According to PBE0-D3(BJ), the gas-phase reaction As(nPr)3 → As(nPr)2 + nPr has an interatomic distance from arsenic to the carbon atom of the leaving ligand in the reactant of 1.972 Å, a total Wiberg-Mayer bond index to the leaving ligand of 0.96, a relaxed force constant of the cleaved bond, before cleavage of 237 N/m, a Bader charge of the leaving ligand in the reactant of -0.28 e and a D_e to unrelaxed fragments of 302 kJ mol⁻¹.
According to PBE0-D3(BJ), the gas-phase reaction As(CF3)3 → As(CF3)2 + CF3 has an interatomic distance from arsenic to the carbon atom of the leaving ligand in the reactant of 2.021 Å, a total Wiberg-Mayer bond index to the leaving ligand of 0.87, a relaxed force constant of the cleaved bond, before cleavage of 214 N/m, a Bader charge of the leaving ligand in the reactant of -0.32 e and a D_e to unrelaxed fragments of 261 kJ mol⁻¹.
According to PBE0-D3(BJ), the gas-phase reaction As(CF3)Cl2 → AsCl2 + CF3 has an interatomic distance from arsenic to the carbon atom of the leaving ligand in the reactant of 2.036 Å, a total Wiberg-Mayer bond index to the leaving ligand of 0.83, a relaxed force constant of the cleaved bond, before cleavage of 206 N/m, a Bader charge of the leaving ligand in the reactant of -0.34 e and a D_e to unrelaxed fragments of 237 kJ mol⁻¹.